## an O vacancy near the interface of Al2O3 on GaN(0001), 1.1 Å into the amorphous Al2O3 from interface 2, the N face, (000-1), of GaN against Al2O3
HISS results
remark: one site in one model; the defect moves or rebonds away from this site; the same calculation in HSE06 missed its lab check
E(+1/0) − E_V, with E_V of GaN: 1.74 eV